First-principles data

1. neutral Se atom interacting with a neutral Mo atom in vacuum, lowest-energy electronic solution found, vs. two non-interacting atoms: scalar-relativistic ωB97M-V (remark: not checked against measurements) interaction energy ΔE_int at 0.7 Å 671.2 eV, interaction energy ΔE_int at 0.8 Å 413.8 eV, interaction energy ΔE_int at 0.9 Å 264.3 eV, interaction energy ΔE_int at 1 Å 170.7 eV, interaction energy ΔE_int at 1.1 Å 110.5 eV, interaction energy ΔE_int at 1.2 Å 71.44 eV
2. dissociation of adsorbed CH3N into CH2N* and H* on Si-terminated Mo5Si3(110): RPBE//rev-vdW-DF2 (remark: not checked against measurements) reaction energy at infinite separation of the adsorbed species 0.39 eV
3. thermal ALD of WSi2 on Si-terminated tetragonal WSi2(112) using WOF4 and then Si2H6, doses: 10 Pa for 2 s then 100 Pa for 10 s, with 5 s purges: a mean-field microkinetic model on r²SCAN+rVV10//rev-vdW-DF2 (worse than guessing on published processes) (remark: this model missed its lab check; some by-products' volatility is assumed; saturation is unsure, as dense layers rebuild the surface; no growth of WSi2, with solid SiO2 favoured; that may be false, as this functional puts deposition too far uphill; not yet steady) net growth per cycle (GPC) of Si at 200 °C -0.039 atoms/nm², net growth per cycle (GPC) of W at 200 °C 0.043 atoms/nm²
4. Al8Mo3 [C2/m], Al vacancy, the 4i Al site whose nearest neighbor is Mo at 2.55 Å, cell with β = 101°: PBEsol + dilute-defect thermodynamics (remark: not checked against measurements) effective energy of formation of the defect at low temperature, stoichiometric crystal 1.93 eV
5. gas-phase dissociation Mg(vinyl)2⁻ → Mg(vinyl) + C2H3⁻: ωB97M-V//ωB97X-D3(BJ) (remark: not checked against measurements) D(0 K) 2.61 eV
6. zinc-blende GaAs [F-43m], B on Ga's site next to interstitial H, charge 0, C3v symmetry, local vibrational mode: the 2nd highest of 4, a bend or wag of H across its bond to B, 2-fold degenerate: PBEsol at r²SCAN's lattice harmonic frequency calculated in the 64-atom host supercell with one k-point 733 cm-1
7. O vacancy decorated with NH near the interface of amorphous HfO2 on amorphous In2O3, 2.0 angstroms inside the HfO2 (amorphous) from interface 1: DFT (r2SCAN) (remark: one site in one model; a lower structure may be missing; the passivant doesn't stay bonded at the defect; includes a wider rearrangement of the stack; not checked against measurements) defect passivation energy versus isolated N2 and H2 molecules, negative if exothermic, EF at mid-gap of amorphous In2O3 0.11 eV, passivation reaction energy (negative if exothermic) from NH3, releasing H2, Fermi level at mid-gap of amorphous In2O3 1.10 eV
8. Ru thermal ALD on Ru(0001) with Ru(DMBD)(CO)3 as the precursor and CH3CH2OH as the co-reactant, doses: 10 Pa for 2 s then 100 Pa for 10 s, with 5 s purges, dmbd: 2,3-dimethylbutadiene: a mean-field microkinetic model on optB88-vdW//rev-vdW-DF2 (worse than guessing on published processes) (remark: this model missed its lab check; the model has no sink for the precursor's carbon, so any that stays limits growth; unlimited, CVD-like growth from an endless supply of gas, with solid C favoured; the precursor alone deposits more if its residues can form a compound) net growth per cycle (GPC) of Ru at 400 °C 0.26 atoms/nm²
9. CH3NH_ads → CH3N_ads + H_ads on aluminum-terminated theta-phase CuAl2(001): r²SCAN+rVV10//rev-vdW-DF2 (remark: not checked against measurements) reaction energy at infinite separation of the adsorbed species -0.02 eV
10. IrO2* → IrO* + O* on Ir(111): RPBE//rev-vdW-DF2 Ea from the adsorbed reactant 0.71 eV
11. zinc-blende aluminum arsenide, O_As–H_i complex, charge 0, Cs symmetry, local vibrational mode: the highest of 10 found about its light atoms, mainly a stretch of Al-H: DFT (r2SCAN) (remark: further local modes may be missing; rough, as the stretch pulls hard on its neighbours) H→D isotope shift of the defect's harmonic vibrational frequency -463.0 cm-1, harmonic isotopic frequency ratio ω_H/ωD (D substituted for the H atom of the defect) 1.401
12. the reaction MoCp(CO)2(NO)* + O* → Mo(cyclo[CCHCHCHCH])(CO)2(NO)* + OH* on Mo(321): harmonic transition-state theory on rev-vdW-DF2 (remark: this method missed its lab check on barriers) log10 of the forward rate constant in s⁻¹ at 200 °C, per site at unit coverages -6.9, log10 of the forward rate constant in s⁻¹ at 300 °C, per site at unit coverages -3.4, log10 of the forward rate constant in s⁻¹ at 400 °C, per site at unit coverages -1.0, log10 of the reverse rate constant in s⁻¹ at 300 °C, per site at unit coverages -2.2
13. low-density non-crystalline InGaZnO4 (mass density 5.24 g/cm³), O atom (bonded to 2 Ga and 1 Zn; 2.97 Å from the defect) at an O vacancy (charge +2; the missing O was bonded to 2 Ga and 1 Zn; nearest metals Zn at 2.8 Å, Ga at 3.0 Å, Ga at 3.1 Å, Ga at 3.1 Å and Zn at 3.1 Å): HSE06 on r²SCAN geometries (remark: such values missed their lab check; a learned potential made the glass; includes a lasting rearrangement of the glass) ¹⁷O C_Q 4.53 MHz
14. Mg and Ge co-doped wurtzite AlN (16.7% and 16.7% of cation sites, respectively), zero external stress, random alloy modelled by one Al32Mg8Ge8N48 SQS, no domain walls: r²SCAN+rVV10 (remark: this method missed its lab check) d33 piezoelectric coefficient 5.2 pm/V, d31 piezoelectric coefficient -2.2 pm/V, d15 piezoelectric coefficient -3.1 pm/V, effective thin-film piezoelectric constant d33,f, clamped in plane, along c 3.89 pm/V
15. clean Rh(111), reaction Si2H6 → SiH3* + SiH3* (dissociative adsorption), 0.99 nm² supercell: RPBE//r²SCAN+rVV10 (remark: not checked against measurements; its electronic state is in doubt; other bonds change too; r2SCAN+rVV10's magnetism here may be an artefact) E(product) − E(separated reactants) -4.25 eV
16. isolated slab with 4 metal-atom layers built from bulk P21/c ZrO2 in the (001) orientation, uncovered surfaces: LDA on r²SCAN+rVV10 geometries (remark: not checked against measurements) surface energy (mean of both faces) 1.8 J/m2, total energy relative to the bulk m-phase (P21/c) 759.8 meV per cation, vacuum-level difference ΔE_vac between the two sides (absolute value) 0.00 eV
17. (101) surface of α-cristobalite SiO2 with a single-silanol density of 4.9 nm⁻², surface O atom (bonded to H and Si, and to Zn of the adsorbate; 0.1 Å below the adsorbate-free surface's top heavy atom) beside the adsorbed product of the step Zn-O-H* + Hf(NMe2)4 → Zn-O-Hf(NMe2)3* + HNMe2 (earlier: ZnMe2 binds at O-H and loses Me as CH4, then H2O replaces the grafted group's Me with OH, releasing CH4), θ = 0.61 nm⁻²: PBEsol ΔSCF on r²SCAN+rVV10 geometries (remark: its lab check passed, but had no case like this; the product may have lower forms) O 1s XPS peak position on a binding-energy scale zeroed at the adsorbate-free surface's vacuum level and calibrated with one measured line 539.09 eV, EB(O 1s) − EB(substrate O 1s) 1.15 eV
18. gaseous Mo(NtBu)Br2, name: dibromo(tert-butylimido)molybdenum: PBE0-D3(BJ)//ωB97X-D3(BJ) (remark: the singlet is spin-contaminated, so the true gap is probably about twice this) relative electronic energy of the singlet (triplet = 0) 0.30 eV
19. gaseous MoO(NMe2)2, name: bis(dimethylamido)oxomolybdenum: PBE0-D3(BJ)//ωB97X-D3(BJ) (remark: not checked against measurements) vertical ionisation energy (VIE) 6.08 eV, adiabatic ionisation potential (AIP) 6.06 eV, adiabatic electron affinity (EA_a) 0.69 eV, anion VDE 0.79 eV
20. freestanding anatase (I41/amd) TiO2 (110) slab with 4 cation layers, uncovered surfaces: r²SCAN+rVV10 (remark: not checked against measurements) interlayer spacing between cation layers 1 and 2 (numbered from the surface, averaged over both faces) 0.654 angstrom, interlayer spacing between cation layers 2 and 3 (numbered from the surface, averaged over both faces) 1.940 angstrom
21. amorphous multicomponent oxide with In, Ga and Zn cations in a mole ratio of 5:1:6, H atom (of a hydroxyl; nearest O at 0.978 and 1.64 Å; its O has Zn at 2.09 Å (which has 5 O), In at 2.13 Å (6 O)) at interstitial H (charge -1; as a hydroxyl; nearest metals In at 2.5 Å, In at 2.6 Å, Zn at 2.6 Å, Zn at 2.7 Å and In at 2.9 Å): DFT (r2SCAN) (remark: such values missed their lab check, which had only other elements; a learned potential made the glass; it may ionize in a larger cell; metals trap two of the electrons, and in HSE06 such forms are almost never as stable as charge +1; includes a lasting rearrangement of the glass) ²H quadrupole coupling constant C_Q 0.241 MHz, quadrupole asymmetry parameter η 0.10
22. HF/Si(100) at a coverage of 6.8 HF per nm², starting from the clean p(2×2) buckled-dimer surface, removal of one surface atom as SiF4(g), 1.18 nm² supercell: r²SCAN+rVV10 (remark: not checked against measurements; a rebuilt layer, which a real surface needn't reach; an upper bound) removal energy at the easiest site found, with any ligands taken from the surface 2.56 eV
23. β-gallium oxide [C2/m, no. 12], Fe_Ga–H_i complex, charge +1, spin 5/2, on the Ga site with 6 O at a mean 2.00 Å, about Cs symmetry, nucleus: O with 3 Ga at 1.87 to 2.10 Å and 1 Fe at 1.97 Å, 1.97 Å from the atom with the most spin: PBEsol on HSE06 geometries ¹⁷O Fermi contact term -11.1 MHz, oxygen-17 anisotropic hyperfine constant b, defined by A∥ = a + 2b -3.54 MHz, CQ(¹⁷O) -2.44 MHz, Voronoi spin population of the atom 0.148 electrons
24. gaseous SiH(NHtBu), name: (tert-butylamido)hydridosilicon: ωB97M-V without VV10//ωB97X-D3(BJ) dipole moment μ 2.26 D